Calculated properties

KGaAl2SnP4 (P63mc), (21-30) surface plane by r2SCAN+rVV10 -> surface energy 1.00 J m⁻²
spinel ZnGa2O4 (Fd-3m), (310) surface plane by r²SCAN (remark: may be polar) -> surface energy 1.60 J m⁻²
3R-CaSi2, (0001) surface plane by r2SCAN+rVV10 -> surface energy 1.34 J m⁻²
MgPtO3 (C2/m), (001) surface by r²SCAN -> surface energy 0.33 J m⁻²
PtZn3 (Pm-3m), (221) surface by r²SCAN -> surface energy 1.14 J m⁻²
TaNbGeSi3 (P4mm), (001) surface by r²SCAN -> surface energy 1.44 J m⁻²
ordered In0.5Ga0.5As0.5P0.5 (I212121), (012) surface plane by r²SCAN -> surface energy 0.70 J m⁻²
CoNi3H8 (Pm-3m), (221) surface plane, no spin by GGA-PBEsol -> surface energy 0.86 J m⁻²